Calculated properties

ωB97M-V/SMD//B3LYP-D4 gives the transition state in the aqueous cleavage of the B-O bond of [BF3-OSiH3]⁻ (a cluster model of borosilicate glass) by water (3 further explicit waters, in pure water, direct path with no adduct; at this point: B-O forms and B-O breaks) a B-O Wiberg bond order (bond to the leaving group) of 0.11, an intrinsic atomic orbital charge on the central B of 1.13 e, an intrinsic atomic orbital charge on the leaving O of -1.03 e and a B-O Wiberg bond order (forming bond) of 0.18.